Simulation summary

transition-state theory on HSE06-D3(BJ)//r2SCAN+rVV10 with a ωB97M-V cluster correction gives the reaction O-Si(SiCl3)Cl2* + H2O2 → O-Si(SiCl3)Cl(OOH)* + HCl (co-reactant's ligand exchange; following O-H* + Si2Cl6 → O-Si(SiCl3)Cl2* + HCl; the grafted Si is bonded to one O of the surface; SiCl3 = trichlorosilyl) on hydroxylated α-cristobalite SiO2(101) (single silanols, 4.9 OH/nm²) (1.63 nm² supercell) (remark: r2SCAN+rVV10 missed its lab check on barriers) a base-10 logarithm of the forward reaction rate constant (s⁻¹) from the adsorbed complex at 300 °C of 4.2 and a base-10 logarithm of the forward reaction rate constant (s⁻¹) from the adsorbed complex at 400 °C of 5.3.